## orthorhombic CuLa$_{2}$S$_{5}$Ti (space group Cmc2$_{1}$)
DFT-r2SCAN results
specific heat c$_{v}$ at 298 K: 0.376 J/(g K)

## zinc-blende magnesium sulfide
DFT-r2SCAN results
specific heat c$_{v}$ at 298 K: 0.773 J/(g K)

## α-zinc phosphate
DFT-r2SCAN results
specific heat c$_{v}$ at 298 K: 0.566 J/(g K)

## monoclinic Ba$_{2}$O$_{7}$Si$_{2}$Zn (space group C2/c)
DFT-r2SCAN results
specific heat c$_{v}$ at 298 K: 0.425 J/(g K)